| Compound | Space group | System | Theory | DOS near E$_F$ (about ±0.2 eV) [states/eV per atom] |
|---|---|---|---|---|
| Rb$_2$PdF$_5$ (rubidium palladium fluoride) | #123 | pressurized to 7.5 GPa | LDA | 0.061 |